DFT results

compound  space group  theory  remark  calculated band gap [eV]
K₂UBr₆  Fm-3m  PBEsol  doubtful  0.00